compound; method; result
HfO₂ with an O vacancy on a threefold site next to Ta and Sc (Δμ(O) = −1.6 eV); VASP (HSE06 single points, Freysoldt); "energy depth of the first captured electron 2.00 eV; effective correlation energy U_eff 0.139 eV; E_binding 0.605 eV"
threefold vacancy beside Ti and Ta in ZrO2 at Δμ(O) = −4 eV; VASP (PBEsol, Makov-Payne); "energy depth of the first captured electron 1.26 eV; relaxation energy for the first trapped electron 0.778 eV; optical trap depth E_opt for the first electron 2.03 eV; effective correlation energy U_eff 0.299 eV; E_binding -0.0532 eV"
single Ga dopant in Y₂O₃ at a relative chemical potential Δμ(O) of −2 eV; VASP (PBEsol, Makov-Payne); "energy depth of the first captured electron 0.235 eV; optical trap depth E_opt for the first electron 1.38 eV; effective correlation energy U_eff -0.564 eV; E_binding 0.000 eV"